First-principles data

1. titanium orthosilicate (TiSiO4) (Cmmm, no. 65): GGA-PBEsol (remark: doubtful) static k value 103.1; vs observed: Ti0.5Si0.5O2 (alloy): static permittivity 23 (sol-gel film calcined at 600 C, 0.5 kHz to 13 MHz, approximate)
2. C2 Si1 Zr1 (R3m, no. 160), biaxial ε∥ = +2.4%, (0001) plane: GGA-PBEsol (remark: doubtful) static k value 20.1
3. aluminium nitride (AlN), +1% uniaxial strain parallel to [0001]: GGA-PBEsol static k value 8.7; vs observed: unstrained AlN (wurtzite, P63mc): static permittivity 8.5 (300 K)
4. Na2PtO2 (Immm), +1% uniaxial strain along [001]: GGA-PBE static k value 9.5
5. B1 In1 N2 (P3m1, no. 156): GGA-PBE (remark: doubtful) static k value 43.0
6. YAlN2 (C2/m): GGA-PBEsol static k value 13.2
7. zinc-blende gallium(III) nitride (F-43m, no. 216), at 2 GPa: GGA-PBEsol static k value 10.3; vs observed: GaN (zincblende, F-43m) at ambient pressure: static permittivity 9.4 (300 K)
8. anti-Ruddlesden-Popper Ca4Sb2O (I4/mmm, no. 139), biaxial ε∥ = +1.6%, (001) plane: GGA-PBEsol (remark: doubtful) static k value 25.2
9. half-Heusler TiPtSn: GGA-PBE static k value 26.4
10. Al2 Ga1 N4 Sc1 (Pm, no. 6), under uniaxial strain of +2.25% in the [010] direction, other dimensions fixed: GGA-PBEsol static k value 11.1
11. tetragonal barium titanium oxide, biaxial ε∥ = -2.4%, (001) plane: GGA-PBE static k value 66.7; vs observed: unstrained BaTiO3 (P4mm): static permittivity 1200 (at 1 MHz)
12. Hg1 S4 Zn3 (P3m1, no. 156), biaxial ε∥ = +1.5%, (0001) plane: GGA-PBE (remark: doubtful) static k value 12.1
13. fluorite-type strontium dichloride: GGA-PBE static k value 8.5; vs observed: static permittivity 9.19 (298 K)
14. rock-salt lithium iodide: GGA-PBEsol static k value 13.7; vs observed: static permittivity 16.85
15. Al1 Ga1 P2 (P3m1, no. 156), +1.5% uniaxial strain parallel to [0001]: DFT-LDA static k value 11.6
16. Cs1 H4 Li1 O5 S1 (Cm, no. 8), biaxial ε∥ = +1.5%, (001) plane: GGA-PBE static k value 6.7
17. SiO2 (P6222): GGA-PBE static k value 4.5; vs observed: SiO2 (amorphous, fused silica): static permittivity 4 (DC)
18. Ba2 O6 Ti1 Zr1 (Fm-3m, no. 225): GGA-PBEsol static k value 107.4
19. barium dichloride (BaCl2) (Pnma, no. 62), biaxial ε∥ = -2.25%, (100) plane: GGA-PBEsol static k value 10.0; vs observed: unstrained BaCl2 (Pnma): static permittivity 9.81 (298 K)
20. tin monocarbide (SnC) (P63mc, no. 186): GGA-PBEsol (remark: doubtful) static k value 13.9
21. orthorhombic SiS2 (Ibam): PBE+D3(BJ) static k value 5.5
22. PbSnO3 (R32): GGA-PBE static k value 24.5; vs observed: PbSnO3 (phase not stated): static permittivity 12 (ceramic, 293 K, at 1 MHz)
23. Al3 Ga1 N4 (Pm, no. 6), biaxial ε∥ = -2%, (010) plane: GGA-PBEsol static k value 8.9
24. tricalcium diphosphide (Ca3P2) (P-3m1, no. 164), -2% uniaxial strain parallel to [11-20]: GGA-PBEsol static k value 16.3